optB88-vdW run on AuAsO₂ in P2₁/m finished: enthalpy of formation = -0.68 eV per atom
vdW-DF-C09 run on Mg₅Se₂Te₃ in I4̄m2 finished: bulk modulus = 41 GPa
DD-RSH-CAM run on SrGaH₅ in P2₁ finished: calculated band gap = 4.78 eV
PET-OMat-S (machine-learned potential) run on Zn₃S₂Te in I4̄m2 finished: enthalpy of formation = -0.65 eV per atom
DFT-PBEsol run on CoAl₂ in Fm3̄m (remark: without LO-TO splitting) finished: highest-frequency Γ mode without LO–TO splitting = 332 1/cm
BLYP run on GeSi₄ in I4̄m2 finished: calculated E_g^dir = 0.781 eV
r2SCAN+rVV10 run on InSi2HS in P3m1 finished: theoretical density = 3.256 g/cm³, mean nearest-neighbour (NN) spacing = 2.075 Å, length of lattice vector a = 3.860 Å, length of lattice vector c = 8.066 Å, ⟨d_NN⟩ (In site, 4-fold coordination) = 2.536 Å
r2SCAN+D3(BJ) run on In2Se3 in Cm finished: length of lattice vector a = 6.980 Å, lattice parameter b = 3.939 Å, length of lattice vector c = 9.804 Å, theoretical density = 5.946 g/cm³, mean nearest-neighbour (NN) spacing = 2.634 Å, mean separation ⟨d⟩ between selenium and its 3 closest neighbors = 2.686 Å [experiment: In2Se3 (hexagonal): density 5.8 g/cm³ (298 K)]
DFT-PBEsol run on C16 Zr₂Ni in I4/mcm, uniaxial strain ∥ [110]: +2.25% (remark: without LO-TO splitting) finished: highest-frequency Γ mode without LO–TO splitting = 227 1/cm
DFT-r2SCAN run on Hg₃ZnTe₄ in Amm2, at 2 GPa finished: length of lattice vector a = 4.498 Å, lattice parameter b = 9.014 Å, length of lattice vector c = 12.72 Å, theoretical density = 7.581 g/cm³, mean nearest-neighbour (NN) spacing = 2.713 Å
r2SCAN+D3(BJ) run on WVS₃Se in P3m1, (0001) plane strained biaxially by +1.5%, remaining dimensions unchanged finished: DOS near E_F (about ±0.2 eV) = 0.241 states/eV per atom, degree of spin polarisation around E_F = -39.00 %, maximum atom-resolved spin moment = 1.026 μB, E_strain = 6.311 meV/atom, half-trace of the in-plane stress tensor (compression negative) = 3.426 GPa
r2SCAN+D4 run on RbNaAuBi in Ama2 finished: V/N = 33.4 Å³/atom